Calculated properties

When aluminum oxide hydroxide (R3m, no. 160) is calculated with r²SCAN+rVV10, the depth of the polar well is 9.3 meV per atom and the barrier to reversing the polarisation is 9.3 meV per atom.